| formula | symmetry | case | method | linear thermal expansion at 300 K in dynamics under a universal potential [10⁻⁶/K] |
|---|---|---|---|---|
| Nb₃AlC | Cmcm, No. 63 | temperature: 1600 | PET-MAD, by classical dynamics at 300 K | 8.2 |
| PaRu₂Al | P4/mmm, No. 123 | temperature: 1600 | PET-MAD, by classical dynamics at 300 K | 9.1 |